First-principles data

Formula & System & Functional & Remark & log₁₀ of the net reaction rate per surface site (s⁻¹) at 250 °C, side reactions ignored & log₁₀ of the net reaction rate per surface site (s⁻¹) at 400 °C, side reactions ignored & log₁₀ of the net reaction rate per surface site (s⁻¹) at 550 °C, side reactions ignored \\
\hline
amorphous SiO2 with 4.1 OH/nm² & reaction O-H* + MoCl5 → O-MoCl4* + HCl at a full inhibitor layer of tris(dimethylamino)(methyl)silane (bound by SiMe(NMe2)3 + H* → SiC5H15N2* + C2H7N; 1.4 per nm²), less one molecule per cell,, 10 Pa gas pressure, 1.45 nm² cell & transition-state theory on r2SCAN+rVV10 & not checked against measurements; one patch of a glass that a learned potential made; the slab has a lower form; with estimated vibrations & 3.3 & 2.3 & 1.7 \\